- fcc nickel: phonons alone in PBEsol, with the spins held in order, at 300 K electron mean free path due to electron-phonon scattering at 300 K 70.1 nm, resistivity due to electron-phonon scattering at 300 K 1.70 μΩ-cm; vs experiment: resistivity = 6.84 μΩ cm (fcc, 273 to 298 K)
- LaRh6Ge4 [P-6m2]: phonons alone in r2SCAN, at 300 K electron mean free path λ at 300 K (r2SCAN, with any SOC correction) 9.3 nm, resistivity due to electron-phonon scattering at 300 K 27.72 μΩ-cm
- GeS2 [I-42d]: a photodiode's simulation (drift-diffusion, with HSE06's gap and AMSET on r2SCAN's bands) photodiode 3 dB bandwidth 3.55 GHz, bandwidth × quantum efficiency 3.55 GHz, J_sat 283.1 A/cm², quantum efficiency under 213 nm illumination 100 %
- pyroxene CaNiGe2O6: r2SCAN+U K_0 114 GPa
- Ca2Ga2O5 [Pbca]: r2SCAN meta-GGA shear modulus μ 51 GPa, Young's modulus E 127 GPa
- AuAsO4 [C2/c]: r2SCAN+U lattice thermal conductivity along the a axis at 300 K from the Boltzmann transport equation with r2SCAN+U 11.52 W/(m·K), lattice contribution to the thermal conductivity along b at 300 K (Peierls–Boltzmann equation, r2SCAN with a Hubbard U correction) 3.99 W/(m·K), c-axis lattice thermal conductivity at 300 K from the Boltzmann transport equation with r2SCAN+U 10.82 W/(m·K), largest principal value of the r2SCAN+U BTE lattice thermal conductivity tensor at 300 K 12.50 W/(m·K), Λ_50 (r2SCAN+U phonon BTE, 300 K) 44.3 nm, κ_l,avg (300 K, isotopically pure, BTE, r²SCAN+U) 8.67 W/(m·K)
- Sc5Pt3 [P6_3/mcm]: r2SCAN+rVV10 ρ_calc 8.77 g cm⁻³, energy relative to competing phases 25 meV/atom, energy of cohesion 6.00 eV/atom, DOS(E_F) 0.91 per eV per atom
- NaCuHfSe3 [Pnma]: r2SCAN meta-GGA K_0 39 GPa